Simulation summary

HSE06 on r2SCAN+rVV10 geometries predicts that polar o-phase ZrO2 (Pca21, No. 29) with S at an anion-site fraction of 1.56% (stress-free conditions, Zr32O63S computational cell, 32 formula units reversing polarization by the lowest-barrier unconstrained path located) (remark: not checked against measurements; its saddle is one of uniform reversal) has a switching barrier of 42.1 meV per formula unit.